HfZrO4 (Pc), Mg on Hf's site next to W on Hf's site, polar orthorhombic phase, Hf and Zr in alternate (001) planes, charge -2, spin 1, about C1 symmetry, nucleus: W with 7 O at 2.02 to 2.29 Å, part of the defect and with the most spin | PBEsol on HSE06 geometries (remark: transition-metal guests' couplings missed their lab check; the orbital term is left out, and may be large; the isotropic part lacks core polarization) | anisotropic ¹⁸³W hyperfine coupling constant b (A∥ = a + 2b) 9.23 MHz
monoclinic HfO2, H in an interstitial position next to a W-for-Hf substitution, charge 0, spin 1/2, about C1 symmetry, nucleus: W with 1 H at 1.64 Å and 7 O at 2.01 to 2.23 Å, part of the defect and with the most spin | PBEsol on HSE06 geometries (remark: transition-metal guests' couplings missed their lab check; the orbital term is left out, and may be large; the isotropic part lacks core polarization) | anisotropic ¹⁸³W hyperfine coupling constant b (A∥ = a + 2b) -31.6 MHz